First-principles data

The (102) surface of BrCl10Cs4ISb2 (space group Cmmm) was studied in r2SCAN, where its surface energy equals 0.1 J/m2. Within HSE06, Hf2Na5S8Sc (space group C2/m) is found to have a density of 3.92 g/cm³ and an energy above competing phases of 42 meV/atom. C2CaO6Sr (space group R-3) was studied in diffusion Monte Carlo on cohesion (with LDA's fixed nodes), where its cohesive energy by diffusion Monte Carlo equals 5.97 eV per atom. Sb2Zn (space group Pna21) (non-spin-polarized) was studied in r2SCAN+rVV10, where its volume equals 31 Å³/atom. Within r2SCAN, the (010) surface of C4TaTc4Zr3 (space group Pma2) is found to have a surface energy of 1.9 J/m2. Within r2SCAN, Fe2PdAg (space group Pmma) is found to have a formation energy of -0.1 eV/atom. CsCl-type HfN (space group Pm-3m) was studied in r2SCAN, where its density equals 14.49 g/cm³, its energy above competing phases equals 1061 meV/atom, its cohesive energy equals 6.43 eV/atom and its states at Fermi level equals 0.48 per eV per atom. Measurements on HfN (Fm-3m) find a density of 14 g/cm³ (theoretical density). Measurements on HfN (cubic, Fm-3m) find a cohesive energy of 7.57 eV per atom (atomization energy from thermochemical data at 298 K). Within r2SCAN, CrH4V (space group P4/mmm) is found to have a formation energy of -0.2 eV/atom. Within the learned potential PET-OMATPES, at its own relaxed structure and not DFT's, NiB3 (space group I4/mmm) is found to have a volume in a learned potential, at its own relaxed structure of 8.67 Å³ per atom, a formation energy in a learned potential, at its own relaxed structures of 0.250 eV per atom and an energy above rivals in a learned potential, at its own relaxed structures of 373 meV per atom. Within r2SCAN+U, RbFeO2 (space group P21/c) is found to have a shear modulus of 25 GPa and a Young's modulus of 65 GPa. Within r2SCAN, C3Nb2Ta (space group R3m) is found to have a bulk modulus of 320 GPa. Within r2SCAN, Cu3O5Zn2 (space group P-4m2) is found to have a calculated least direct gap of 0.40 eV. As2O5PtSr (space group Pnma) was studied in r2SCAN, where its density equals 5.83 g/cm³, its energy above competing phases equals 42 meV/atom and its cohesive energy equals 4.76 eV/atom. The (010) surface of F7Mn2Mo (space group C2) was studied in r2SCAN+U (remark: may be polar), where its surface energy equals 0.7 J/m2. The (101) surface of Y2RhSb (space group Pnma) was studied in r2SCAN, where its surface energy equals 0.9 J/m2. Within a learned potential, on a structure that the potential relaxed and DFT didn't, MgS53Sn24 (space group Cm) is found to have a volume by a learned potential, on a structure that it relaxed and DFT didn't of 23.47 Å³ per atom, a formation energy by a learned potential, on a structure that it relaxed and DFT didn't of -0.485 eV per atom and an energy above rivals by a learned potential, on a structure that it relaxed and DFT didn't of 41 meV per atom.